| crystal | space group | method | electrons per atom (filled shells, Pt 5d) | band centre from the Fermi level (filled shells, Pt 5d) [eV] |
|---|---|---|---|---|
| TaRhPdPt | I-4m2 | r²SCAN | 8.8 | -3.87 |